DFT results

r2SCAN run on orthorhombic TiSi2 (titanium silicide) (space group Fddd, #70), N_{i} center, axes labelled so that c > b > a finished: relaxation volume (192-site supercell) = 10.0 Å³, distance from the defect atom to the nearest Si atom = 1.74 Å, Bader charge of the N defect atom = -2.22 e
HSE06 run on a regular Si-Si bond with added 2 F near the interface of nitrided SiO2 on Si(001), 1.2 Å into the Si from interface 1 (remark: one site in one model; not checked against measurements) finished: binding energy (positive if bound) relative to 2 separate atoms of interstitial F 8.7 Å into the Si (Fermi level at the VBM of Si) = 2.92 eV, binding energy (positive if bound) relative to 2 separate atoms of interstitial F 8.7 Å into the Si (Fermi level at mid-gap of Si) = 4.05 eV, binding energy (positive if bound) relative to 2 separate atoms of interstitial F 8.7 Å into the Si (Fermi level at the CBM of Si) = 3.98 eV
r²SCAN+rVV10 run on otherwise H-saturated Si(001)(2×1), reaction I* + H* → HI(g) (recombinative desorption) at the two atoms of one dimer (Ge-I and Ge-H), 2.36 nm² supercell finished: zero-point correction to the activation barrier = -0.11 eV, zero-point correction to the reaction energy (to the separated products) = -0.09 eV
LAK on r²SCAN geometries run on amorphous mixed oxide of indium, gallium and zinc in the atomic proportions 2:1:1, In atom (bonded to 5 O at 2.04 to 2.18 Å), non-defective cell, melt-quench realization 6 (remark: such values missed their lab check, which had only other elements; a learned potential made the glass) finished: quadrupole coupling C_Q of ¹¹⁵In = 255 MHz
ωB97X-D3(BJ) run on gaseous SiFCl3⁺, doublet, cation of: trichlorofluorosilane finished: Si-F distance = 1.549 Å, shortest Si-Cl distance (center to ligand) = 1.950 Å, longest Si-Cl distance (center to ligand) = 2.068 Å, smallest Cl-Si-Cl angle = 80 degrees, largest Cl-Si-Cl angle = 116 degrees, smallest Cl-Si-F angle = 111 degrees
r²SCAN+rVV10 run on p(2×2)-O/Ir(111) (0.25 ML, fcc hollow), surface O atom (bonded to Ir, and to W of the adsorbate; 0.8 Å above the adsorbate-free surface's top heavy atom) beside intact adsorbed WF6, at a coverage of 0.98/nm² (remark: partly dissociated, with a bond stretched by over 18%; a bond of the surface opens) finished: bond length O-Ir = 1.99 Å, bond length O-W (to the adsorbate) = 1.79 Å
ωB97M-V//r²SCAN+rVV10 run on clean alpha-Al2O3 (0001), reaction HfCl4 → HfCl3* + Cl* (dissociative adsorption), 1.37 nm² supercell (remark: r2SCAN+rVV10 missed its lab check on barriers) finished: activation barrier (from the adsorbed state) = 0.38 eV, transition-state energy (relative to the separated reactants) = -4.10 eV, reverse barrier = 0.09 eV
r2SCAN run on InGaZnO4 in the amorphous phase, Zn atom (bonded to 5 O; 3.98 Å from the defect) at interstitial H (charge -1; as a hydroxyl; nearest metals In at 2.5 Å, Ga at 2.6 Å, Ga at 2.7 Å, In at 2.8 Å and Ga at 2.9 Å) (remark: such values missed their lab check; a learned potential made the glass; metals trap two of the electrons, and in HSE06 such forms are almost never as stable as charge +1; the sign means little, as η is near 1) finished: quadrupole coupling C_Q of ⁶⁷Zn = 40.1 MHz, field-gradient asymmetry η = 0.98
transition-state theory on r²SCAN+rVV10 run on methyl-terminated amorphous SiO2 with residual OH (2.8 Si-CH3 and 1.4 OH per nm²), a model of SiOCH, reaction O-H* + SiMe2(NMe2)2 → O-SiMe2(NMe2)* + HNMe2 (SiMe2(NMe2)2 = bis(dimethylamino)dimethylsilane), 1.45 nm² periodic slab, gas held at 10 Pa (remark: this method missed its lab check on sticking probabilities; one patch of a glass that a learned potential made; the slab may have a lower form) finished: Arrhenius activation energy of the reaction from the adsorbed state (250 °C) = 0.64 eV, log10 of the prefactor of the reaction from the adsorbed state in s⁻¹ (250 °C) = 11.1, log10 of the rate constant of the reaction from the adsorbed state in s⁻¹ (250 °C) = 4.9, log10 of the reverse rate constant in s⁻¹ (250 °C) = -0.5, log10 of the reaction probability per collision (250 °C) = -5.4
scalar-relativistic r²SCAN run on isolated system of one neutral iron atom and one neutral germanium atom, lowest electronic state found, relative to the separated-atom limit (remark: not checked against measurements) finished: interaction energy (2 Å apart) = -2.147 eV
r2SCAN run on Ga-doped, O-deficient tetragonal ZrO2 (P42/nmc) with Ga on 6.25% of cation sites and compensating vacancies on 1.56% of O sites, Zr30Ga2O63 SQS supercell, one configuration, matched to the polar phase's (111) plane at +3% biaxial strain, own lowest-energy orientation (remark: the same calculation in r2SCAN+rVV10 missed its lab check; the tetragonal cell is distorted, and is tetragonal only on average) finished: mean static permittivity (at fixed strain) = 44.0, static permittivity normal to the film (at fixed strain, with its fourfold axis at about 55° to the film's normal) = 30.7, lowest principal static permittivity (at fixed strain) = 19.3, middle principal static permittivity (at fixed strain) = 36.4, highest principal static permittivity (at fixed strain) = 76.3
HSE06 run on interstitial H in amorphous In-Zn oxide (In:Zn = 1:3), mean over 3 sites with 1 In + 1 Zn around the hydroxyl's O, Fermi level at the conduction band minimum, against ½H2 (remark: a learned potential made the glass; not checked against measurements) finished: formation energy (charge +1) = -1.11 eV